DFT results

Compound; Space group; Case; Theory; Remark; Result
trigonal Al₂PAs; P3m1; +1% biaxial strain in the (0001) plane; MACE-MPA-0 (machine-learned potential); -; lowest optical phonon at the zone centre (negative if imaginary) 96.68 cm⁻¹
TaWCo6; P-6m2; +0.75% biaxial strain in the (11-20) plane; AM05; -; density of states within about 0.2 eV of the Fermi level 0.994 states/eV per atom
orthorhombic MgCdF₄; Cmmm; -1.5% biaxial strain in the (010) plane; PET-OMAD-S (machine-learned potential); without LO-TO splitting; top optical phonon 510 cm⁻¹
monoclinic HfZr₂TiO₈; Pm; -; DFT (PBE); -; calculated smallest direct gap 3.366 eV
hexagonal NiMoSi; P6̄2m; at 3 GPa; DFT (PBEsol); -; density of states within about 0.2 eV of the Fermi level 0.949 states/eV per atom
rhombohedral SbNi₂AlO₆; R3; -1% biaxial strain in the (0001) plane; DFT (PBE); -; "lattice constant a 5.045 Å; lattice constant c 13.79 Å; density 5.936 g/cm³; mean distance to the nearest neighbour 1.962 Å; shortest distance from O to its first shell of neighbours 1.894 Å; longest distance from O to its first shell of neighbours 2.101 Å"
rhombohedral Hf₄ZrC₄P; R3m; -; LAK; -; density of states within about 0.2 eV of the Fermi level 0.135 states/eV per atom
trigonal Al₂PSb; P3m1; -3% uniaxial strain along [11-20], other dimensions held; CHGNet 0.3.0 (machine-learned potential); without LO-TO splitting; top optical phonon 368 cm⁻¹